low-density a-InGaZnO₄ (ρ = 5.53 g/cm³), Zn atom (neighbours O at 1.93, 1.98, 2.06 and 2.13 Å; nearest metal Zn at 2.80 Å; 3.3 Å from the defect) at interstitial H (charge +1; as a hydroxyl; nearest metals In at 2.5 Å, Zn at 2.6 Å, Zn at 2.8 Å, Ga at 2.9 Å and Zn at 3.2 Å) by HSE06 ΔSCF on r2SCAN geometries (remark: not checked against measurements; a learned potential made the glass; without the cell's charged background, about 0.2 eV higher per unit of positive charge) -> XPS chemical shift ΔEb of the Zn 2p level relative to its mean in the defect-free film 0.68 eV